Calculated properties

AlH(CH₃)₂* → AlH(CH₃)* + CH₃* on Al/Co-terminated CoAl(110) with 17.6 Co/nm² preadsorbed, 0.91 nm² cell / rev-vdW-DF2 (remark: this method missed its lab check on clean surfaces' barriers; a lower path, on which other bonds change too, may exist; no saddle, as the path falls straight to the products; a reactant or product has no intact minimum; further bonds break past the saddle) / barrier along the proposed path, relative to the gas-phase reactant: -1.64 eV
reaction MoCp2Cl2* → MoCpCl2* + (Cp)* on Mo(110) precovered with 5.7 CH3 per nm², 1.75 nm² cell / r²SCAN+rVV10//rev-vdW-DF2 (remark: the same calculation in rev-vdW-DF2 missed its lab check on clean surfaces' barriers; any barrier to entering the layer is left out; no saddle, and the path may rise further) / barrier along the proposed path, relative to the gas-phase reactant: -0.88 eV
SiH₄* → SiH₃* + H* step on Ni/Si-terminated NiSi(111) carrying 1.3 preadsorbed N,N'-diisopropylacetamidinate (iPr-amd) ligands per nm², 1.54 nm² cell, iPr-amd: N,N'-diisopropylacetamidinate / RPBE//rev-vdW-DF2 (remark: any barrier to entering the layer is left out; no saddle was found on the path) / barrier along the proposed path, relative to the gas-phase reactant: 1.07 eV
*RhCl₃ → *RhCl₂ + *Cl on Rh(111) predosed with zinc to 15.9 atoms nm⁻², 1.01 nm² cell / RPBE//rev-vdW-DF2 (remark: no saddle, as the path falls straight to the products; a reactant or product has no intact minimum) / barrier along the proposed path, relative to the gas-phase reactant: -0.79 eV
RuF₅* → RuF₄* + F* on Ru/Si-terminated CsCl-type RuSi(110) with 4.1 I/nm² preadsorbed, 0.97 nm² cell / rev-vdW-DF2 (remark: this method missed its lab check on clean surfaces' barriers; the layer rearranges into a higher form than its reference, and a lower one may exist; no saddle, as the path falls straight to the products) / barrier along the proposed path, relative to the gas-phase reactant: -3.01 eV
the reaction Al(C2H5)3* → Al(C2H5)2* + C2H5* on Al/Ir-terminated IrAl(110) precovered with 3.9 Al per nm², 1.02 nm² cell / r²SCAN+rVV10//rev-vdW-DF2 (remark: the same calculation in rev-vdW-DF2 missed its lab check on clean surfaces' barriers; no saddle was found on the path; a reactant or product has no intact minimum) / barrier along the proposed path, relative to the gas-phase reactant: -1.99 eV